Computed values

LDA run on Cs2 Rb1 S2 Se2 Ta1 [Fmm2] finished: hole mass (harmonic mean over directions) = 1.484 m_e, energy of mixing from Rb3TaS2Se2 and Cs3TaS2Se2 in the Fmm2 structure = 9.881 meV/atom
PET-OMAD-S (machine-learned potential) run on ScPdSn [P-62m] finished: bulk modulus = 110 GPa
optPBE-vdW run on Fe1 Ni12 Pd2 Pt1 [Pmm2], neutral antisite platinum on the nickel sublattice (PtNi) (site 4 of 8), cell size N_atoms = 32 (remark: doubtful) finished: net spin moment of the cell = 22.38 μB
PBEsol run on C1 Ge1 Mn3 [Pm-3m], substitutional zinc impurity at the germanium site (ZnGe), on 1 of 7 sublattice sites finished: substitution energy = 0.36 eV
PBEsol run on At2 Cs2 O1 Rb2 (100) surface [I4/mmm], 11.3-Å-thick slab finished: ionization energy = 2.95 eV
HSE06 run on Cd3 Pb1 Se2 Te2 [Pm], neutral selenium self-interstitial (Se_i), 32 atoms per supercell, pure elements as reference finished: formation energy = 0.84 eV
rVV10 run on Ca1 Ga1 In1 La1 (110) surface [F-43m], 10.7-Å-thick slab (remark: doubtful) finished: density of states within about 0.2 eV of the Fermi level = 0.758 states/eV per atom
r2SCAN run on Au5In [P4/mmm], Ga substituting for In, 1 in 4 finished: substitution energy = 0.26 eV
HSE06 run on Al1 C4 Ti8 [I4/m], neutral carbon-site vacancy (VC), cell size N_atoms = 26 finished: density of states within about 0.4 eV of the Fermi level = 0.461 states/eV per atom
HSEsol run on Ca6Mg2N [Fm-3m], (111) surface, 11.8 Å film (remark: doubtful: it includes the strain energy of another functional's geometry) finished: surface energy = 0.59 J/m²
r2SCAN run on Co1 Rh1 (001) surface [P2/m], 12.6-Å-thick slab (remark: doubtful) finished: work function = 5.00 eV
r2SCAN run on C3 Sc4 [I-43d], substitutional bromine impurity at the carbon site (BrC), on 1 of 12 sublattice sites finished: mean distance from the doped site to its 4 nearest neighbours = 2.606 Å, change in volume per atom = 4.953 %